First-principles data

Ga2V3Ti3 (space group R32) by DFT (r2SCAN) (remark: metallic, and in good metals electrons carry most of the heat) → bulk over shear modulus 1.76, longitudinal sound speed 6.04 km/s, transverse sound speed 3.44 km/s, mean sound speed 3.82 km/s, Debye temperature 460 K, minimum lattice thermal conductivity 1.2 W/(m K)
Sn2Rh3Zr2 (space group R3m) by DFT (r2SCAN) → volume 18.7 Å³/atom
In2Zn2Pd3 (space group C2/m) by DFT (r2SCAN) → unscreened plasma energy of free electrons 6.78 eV, least unscreened plasma energy over polarisations 5.88 eV, lowest plasmon 11.68 eV, plasmonic quality −ε1/ε2 at 633 nm 1.0, sunlight absorbed by an opaque piece 30 %, daylight through a 10 nm film 43 %
PdZr4N2 (space group Cmcm) by DFT (r2SCAN) → reflectance (450 nm) 45 %, reflectance (550 nm) 49 %, reflectance (633 nm) 52 %, reflectance (650 nm) 52 %